First-principles data

- Pd [Fm-3m, #225], biaxial ε_∥ = -3%, (001) plane: r2SCAN meta-GGA crystal density 12.00 g/cc, mean nearest-neighbour (NN) spacing 2.681 Å, minimum first-shell coordination distance d_min of Pd 2.681 Å, longest Pd bond length in the first coordination shell 2.792 Å, strain along the (001) plane normal 4.858 % [observed: unstrained Pd (Fm-3m): density 12 g/cm³ (at STP)]